First-principles data

Crystal & Space group & Case & experimental value & Theory & Remark & Result \\
\hline
Na2ZrF6 & Immm & - & - & DFT (r2SCAN) & - & density ρ 3.74 g/cm^3; energy above the lowest-energy combination of other phases 39 meV per atom; cohesive energy (E_coh) 5.06 eV atom⁻¹ \\
LuNiSi3 & I4mm & - & - & DFT (r2SCAN) & - & density ρ 6.94 g/cm^3; energy above the lowest-energy combination of other phases 139 meV per atom; cohesive energy (E_coh) 5.13 eV atom⁻¹; total DOS at the Fermi energy 0.23 per eV per atom \\
CdI2-type iron dibromide & - & - & formation enthalpy -60.02 kcal/mol (298 K) & r2SCAN+rVV10 & - & formation enthalpy -0.70 eV atom⁻¹ \\
RhCuGa2 & Cmme & (110) surface & - & DFT (r2SCAN) & - & WF 4.73 eV \\
C15 LaOs2 & - & (111) slab, another cut & - & DFT (r2SCAN) & - & surface energy σ 1.54 J/m² \\
Li2MoN2 & P63/mmc & - & - & DFT (r2SCAN) & - & average volume per atom 8.7 Å3/atom \\
Ba–O in Al9Ga27N36 & - & - & - & HSE06 configuration-coordinate curves (equal parabolas), with PBE+U band edges corrected to HSE06 & - & hole capture barrier 0.212 eV \\
AuBO3 & P63/mmc & - & - & r2SCAN+rVV10 & - & density ρ 7.82 g/cm^3; energy above the lowest-energy combination of other phases 13 meV per atom; cohesive energy (E_coh) 5.10 eV atom⁻¹ \\
Er2Ru2Pb & Cmmm & - & - & DFT-PBEsol & - & average volume per atom 21.9 Å3/atom \\
AlGaN2 (wurtzite, doping 2.8E+16 cm⁻³, layer thickness 20 µm) & - & - & - & DFT-PBEsol & - & mixing energy relative to the binary end members 7.9 meV per atom \\
wolframite-type indium orthotantalate & - & - & - & DFT (r2SCAN) & - & density ρ 8.23 g/cm^3; energy above the lowest-energy combination of other phases -58 meV per atom; cohesive energy (E_coh) 6.25 eV atom⁻¹ \\
BaSrPd2 & Fm-3m & (111) surface & - & DFT (r2SCAN) & - & surface energy σ 0.65 J/m² \\
La2MgNi2 & P4/mbm & (221) slab, no spin & - & DFT (r2SCAN) & - & surface energy σ 0.99 J/m² \\
KLiO & Cmce & - & - & r2SCAN+rVV10 & - & average volume per atom 14.2 Å3/atom \\
half-Heusler MgPtSb & F-43m & - & - & r2SCAN+rVV10 & - & average volume per atom 20.6 Å3/atom \\
WC–HfO2–SiO2 trilayer (HfO2 thickness 2.6 nm, SiO2 thickness 0.5 nm, cap-plane Y count 1, O-plane C count 2) & - & - & - & VASP (PBE) & - & Vth 0.491 V; common logarithm of the gate leakage current per unit area -7.49 A/cm²; channel sheet charge density 3.04 10¹²/cm²; effective work function φ_eff 4.70 eV \\
PbSiO3 (lead(II) metasilicate) & Pnma & Al(Si) center & - & the study of a defect (r2SCAN, against HSE06's band edges, with one trapped carrier's self-interaction removed) & - & defect formation energy at mid-gap under the most favorable growth conditions 0.71 eV \\
threefold oxygen vacancy next to the dopant in Ti-doped HfO2 at Δμ(O) = −2 eV & - & - & - & our DFT code (r2SCAN, Freysoldt) & - & thermal trap depth of the first electron 1.84 eV; optical trap depth of the first electron 2.87 eV; defect correlation energy U 0.376 eV; binding energy (BE) 0.436 eV \\
CsNi2Sb2 & I4/mmm & (001) slab, another cut, no spin & - & DFT (r2SCAN) & perhaps lowered by a distortion & surface energy σ 0.46 J/m² \\
CsYSe2 & P63/mmc & - & - & r2SCAN+rVV10 & - & density ρ 4.94 g/cm^3; energy above the lowest-energy combination of other phases -91 meV per atom; cohesive energy (E_coh) 4.68 eV atom⁻¹ \\
fcc cobalt metal & - & (111) slab, no spin & Co (fcc, Fm-3m): work function 5 eV & DFT-PBE & - & WF 5.21 eV \\
2e15 cm-3 doped 3C-BP of thickness 5 µm & - & - & - & VASP (PBE) & an upper limit & log10 of the tunneling current at the breakdown voltage -20 A/cm² \\
NpO3 (neptunium(VI) oxide) & I4/mcm & - & - & DFT (r2SCAN) & - & maximum atomic magnetic moment μ_max 1.07 μ_B; spontaneous magnetization 0.00 T; energy of the lowest non-ferromagnetic order relative to the ferromagnetic state -35 meV per magnetic atom \\
LaP2 & P21/c & (010) surface & - & r2SCAN+rVV10 & - & surface energy σ 0.96 J/m² \\